First-principles data

(010)-oriented CuPO3F surface (space group P-1), outermost layer a half-occupied layer of O, subsurface CuO, F, P, O, a half-occupied layer of O and F by DFT (r2SCAN) -> local magnetic moment of the topmost Cu atoms 0.64 Bohr magnetons
(100)-oriented Mn(H2PO4)2·2H2O surface (space group P2_1/c), outermost layer 2 H (out of H2O), subsurface a half-occupied layer of O, H, O (out of H2O) and HO2 by r²SCAN+U+rVV10 -> local magnetic moment of the topmost Mn atoms 4.28 Bohr magnetons
FeAlO(PO4) (space group P2_1/c), (001) face, outermost layer O, subsurface a half-occupied layer of O and FeO2 by r²SCAN+U -> local magnetic moment of the topmost Fe atoms 3.10 Bohr magnetons
Fe6Al2B (space group P-62m), (10-10) surface, ending in Fe over Al by DFT (r2SCAN) -> local magnetic moment of the topmost Fe atoms 2.84 Bohr magnetons
(001)-oriented Cu2RuO5 surface (space group C2/m), outermost layer O, subsurface Ru by DFT (r2SCAN) -> local magnetic moment of the topmost Ru atoms 0.47 Bohr magnetons, local magnetic moment of the topmost Cu atoms 0.34 Bohr magnetons
(0001)-oriented MnNi4Ga3 surface (space group R-3m), outermost layer a half-occupied layer of Ga, subsurface Ni by DFT (r2SCAN) -> local magnetic moment of the topmost Ni atoms 0.27 Bohr magnetons, local magnetic moment of the topmost Mn atoms 3.58 Bohr magnetons
(11-20)-oriented NiTiO3 surface (space group R3c), outermost layer O, subsurface O and O by r²SCAN+U -> local magnetic moment of the topmost Ni atoms 1.65 Bohr magnetons
Ca2GaRuO6 (space group P21/c), (10-1) surface, ending in half a plane of O over half a plane of O and O by DFT (r2SCAN) -> local magnetic moment of the topmost Ru atoms 1.31 Bohr magnetons
(011)-oriented BiCo2BP2O10 surface (space group P2_1/m), outermost layer O, subsurface O, O and P by r²SCAN+U -> local magnetic moment of the topmost Co atoms 2.54 Bohr magnetons
NaFe(SO4)F·2H2O (space group P21/m), (101) surface, ending in 2 H over 2 H, 2 O, O and NaS by r²SCAN+U -> local magnetic moment of the topmost Fe atoms 3.45 Bohr magnetons
(101)-oriented Cs2Bi2MnS5 surface (space group Pnma), outermost layer S, subsurface Mn by r²SCAN+rVV10 -> local magnetic moment of the topmost Mn atoms 4.10 Bohr magnetons
KIrF6 (space group R-3), (01-12) surface, ending in F over F by DFT (r2SCAN) -> local magnetic moment of the topmost Ir atoms 0.88 Bohr magnetons
ZnFeSnO4 (space group Imma), (101) surface, ending in half a plane of Fe over Zn by DFT (r2SCAN) -> local magnetic moment of the topmost Fe atoms 3.10 Bohr magnetons
(101)-oriented orthorhombic perovskite CuSeO3 surface, outermost layer O, subsurface 2 Se, 2 O and 2 O by DFT (r2SCAN) -> local magnetic moment of the topmost Cu atoms 0.64 Bohr magnetons
(101)-oriented Ni3Pt4Sn surface (space group I4/mmm), outermost layer a half-occupied layer of Sn, subsurface Pt by DFT (r2SCAN) -> local magnetic moment of the topmost Ni atoms 1.08 Bohr magnetons
(10-1)-oriented SrVF6 surface (space group P-1), outermost layer F, subsurface F and F by r²SCAN+U -> local magnetic moment of the topmost V atoms 0.76 Bohr magnetons